First-principles data

Formula  Symmetry  System  Theory  Remark  Result  measured
Ni₂CuAl₃  P4/mmm, No. 123  palladium dopant on a copper site, 1 in 4  DFT (r2SCAN)  -  substitution energy E_sub -1.22 eV  -
KTlCl₂  R3m, No. 160  -  DFT (PBEsol)  -  average volume per atom 31.0 Å3/atom  -
Li₂Ga₂₂Ge₃  P1, No. 1  far pair  DFT (r2SCAN)  -  electronic density of states near the Fermi level (within about 0.4 eV) 0.343 states/eV per atom  -
chalcopyrite ZnSiP₂  -  ruthenium dopant on a silicon site, 1 in 10  hybrid DFT (HSE06)  -  calculated widest gap in the density of states around EF 1.530 eV; calculated energy gap between occupied and unoccupied states 1.530 eV  undoped ZnSiP2 (chalcopyrite, I-42d): band gap 2.07 eV (298 K, pseudodirect, possibly indirect)
TaS₂  -  arsenic dopant on a sulfur site in a sheet, 7.14% As  DFT (r2SCAN)  doubtful: the cells may differ in a second way, such as a distortion that only some of them made, so their differences needn't come from the stated change  electronic density of states near the Fermi level (within about 0.4 eV) 0.506 states/eV per atom  -
Mg2Rh  I4/mmm  (110) surface, 11.2 Å film  DFT (r2SCAN)  -  mean nearest-neighbour distance 2.639 Å; separation of the film's two opposite outermost atomic planes 9.043 Å; minimum distance between any two atoms 2.588 Å  -
Ti₂NbRu₃  P4/mmm, No. 123  (110)-oriented surface, 8.7 Å film  DFT (PBEsol)  -  specific surface energy 2.62 J m-2  -
PbZnSeTe  -  thallium dopant on a lead site in a sheet, 1 in 9  DFT (r2SCAN)  doubtful  total spin magnetic moment of the cell 0.500 Bohr magnetons; largest local spin magnetic moment μ_spin 0.071 Bohr magnetons  -
ScPtAu  I4mm, No. 107  -  hybrid DFT (HSE06)  -  electronic density of states near the Fermi level (within about 0.4 eV) 0.385 states/eV per atom  -
Cs4PdPtNi2H12  C2/m  -  PET-OMat-S (machine-learned potential)  -  ΔEf -0.22 eV per atom  -
Ga₂AlPSb₂  P1, No. 1  tin dopant on an antimony site (site 4 of 4), 1 in 12  hybrid DFT (HSE06)  -  calculated widest gap in the density of states around EF 0.744 eV; calculated energy gap between occupied and unoccupied states 0.000 eV  -
InAlO3  R3c  (11-20) surface, 5.1 Å film  r2SCAN+D3(BJ)-ATM  doubtful: it includes the strain energy of another functional's geometry  specific surface energy 1.56 J m-2  -
Rb₂RuCl₅Br  I4mm, No. 107  (100)-oriented surface, 3.5 Å film  DFT (PBEsol)  -  specific surface energy 0.13 J m-2  -
CsUAuTe₃  Cmcm, No. 63  (110)-oriented surface, 4.2 Å film  DFT (LDA)  -  conduction band minimum below the vacuum level 3.77 eV  -
Ag2Al  Cm  (010) surface, 4.4 Å film  DFT (LDA)  doubtful: it includes the strain energy of another functional's geometry  specific surface energy 1.54 J m-2  -
ordered Sn₀.₀₆₂₅Ge₀.₅₆₂₅Si₀.₃₇₅  R3m, No. 160  neutral germanium monovacancy (site 5 of 9), 48-atom cell, from the pure elements  MACE-MPA-0 (machine-learned potential)  -  ΔEf 2.10 eV  -
AgInSe₂  P3m1, No. 156  (112̄0)-oriented surface, 6.4 Å film  DFT (PBEsol)  -  conduction band minimum below the vacuum level 4.57 eV  -
HfZrTa₂Si₂  I4mm, No. 107  (100)-oriented surface, 5.7 Å film  rev-vdW-DF2  -  calculated VBM–CBM gap 0.00 eV  -
La₂Si₂O₇  C2/m, No. 12  fluorine dopant on an oxygen site (site 1 of 3), 1 in 21  hybrid DFT (HSE06)  -  calculated widest gap in the density of states around EF 5.121 eV; calculated energy gap between occupied and unoccupied states 0.718 eV; total spin magnetic moment of the cell 1 Bohr magnetons; largest local spin magnetic moment μ_spin 0.106 Bohr magnetons  -
post-perovskite MgGeO₃  -  lead dopant on a germanium site, 1 in 6  hybrid DFT (HSE06)  -  substitution energy E_sub 3.84 eV  -
TbB₆  Pm3̄m, No. 221  -  DFT (PBEsol)  -  net spin moment 0.81 μ_B/atom  -
AgMnTiS₄  Imma, No. 74  zirconium dopant on a titanium site, 1 in 4  TM  -  electronic density of states near the Fermi level (within about 0.4 eV) 0.396 states/eV per atom; total spin magnetic moment of the cell 0.002 Bohr magnetons; largest local spin magnetic moment μ_spin 3.286 Bohr magnetons  -
RuCoNi3Ag3  P1  -  hybrid DFT (HSE06)  -  electronic density of states near the Fermi level (within about 0.4 eV) 0.310 states/eV per atom; spin polarization ratio near the Fermi energy -22.48 %; largest local spin magnetic moment μ_spin 2.183 Bohr magnetons  -
MnFeGe  Pmmn, No. 59  cobalt dopant on an iron site, 1 in 8  BEEF-vdW  -  electronic density of states near the Fermi level (within about 0.4 eV) 0.632 states/eV per atom; spin polarization ratio near the Fermi energy -45.15 %; total spin magnetic moment of the cell 39.61 Bohr magnetons; largest local spin magnetic moment μ_spin 2.980 Bohr magnetons  -
Cd₂Zn₅S₆Te  R3m, No. 160  neutral copper interstitial, 42-atom cell  DFT (r2SCAN)  -  greatest distance moved by any host atom 0.210 Å  -
ScNbP  Pnma, No. 62  (010)-oriented surface, 7.1 Å film  vdW-DF3-opt1  doubtful: it includes the strain energy of another functional's geometry  specific surface energy 2.30 J m-2  -
La₂Pd₂Pt₄Ga  C2, No. 5  -  DFT (PBEsol)  -  electronic density of states near the Fermi level (within about 0.4 eV) 0.363 states/eV per atom; ΔE_mix vs. C2/m La₂Pt₆Ga and C2/m La₂Pd₆Ga -12.53 meV/atom  -
ScIn2Ga2N5  Cm  -  DFT (r2SCAN)  -  compression modulus 159 GPa  -
Li2PdZnO4  P2/m  -  vdW-DF  -  Voigt–Reuss–Hill shear modulus 52.69 GPa; Young's modulus E in the Hill approximation 135.6 GPa; Hill-averaged Poisson ratio 0.286; polycrystalline longitudinal sound velocity 5.867 km/s; transverse elastic wave velocity in the polycrystal 3.209 km/s; θD^el 492.4 K  -
Sc₂Co₃Al  P6₃/mmc, No. 194  -  DFT (r2SCAN)  -  electronic density of states near the Fermi level (within about 0.4 eV) 1.115 states/eV per atom; Voigt–Reuss–Hill shear modulus 58.42 GPa; Young's modulus E in the Hill approximation 154.9 GPa; stiffness matrix element C11 257.6 GPa; stiffness matrix element C12 87.91 GPa; stiffness matrix element C13 101.3 GPa  -
In₄Al₃Sb₇  Cm, No. 8  neutral antimony monovacancy (site 3 of 7), 42-atom cell  hybrid DFT (HSE06)  -  calculated widest gap in the density of states around EF 0.606 eV; calculated energy gap between occupied and unoccupied states 0.000 eV  -
Ta₂Ru₅Al₃  P1̄, No. 2  neutral aluminum-on-ruthenium antisite defect (site 2 of 3), 30-atom cell, from the pure elements  SG4  doubtful: it includes the strain energy of another functional's geometry  ΔEf 0.81 eV  -